Calculated properties

Compound & Method & Valence band step from SnSe$_2$ to TeO$_2$ [eV] & Conduction band step from SnSe$_2$ to TeO$_2$ [eV] \\
\hline
P4$_1$2$_1$2 TeO$_2$ (110)/P$\bar{3}$m1 SnSe$_2$ (0001) stack & r2SCAN+rVV10 with HSE06 band edges & 0.171 & 3.03 \\